{"compound": "m-HfO₂", "system": "Ca_{Hf}–Liᵢ center, charge 0, spin 1/2, about C1 symmetry, nucleus: Hf with 7 O at 2.07 to 2.17 Å, 2.07 Å from the atom with the most spin", "method": "PBEsol on HSE06 geometries", "remark": "this charge is never the stable one", "Voronoi atomic spin population ρ [electrons]": -0.012}
{"compound": "4H-SiC", "space_group": "P63mc", "system": "P on C's site next to Sc on Si's site, 4H polytype, charge +1, spin 1/2, on the quasi-cubic site of C and the quasi-cubic site of Si, about Cs symmetry, nucleus: Si with 4 C at 1.84 to 1.94 Å, 1.91 Å from the atom with the most spin", "method": "DD-PBE0 on HSE06 geometries", "Voronoi atomic spin population ρ [electrons]": 0.005}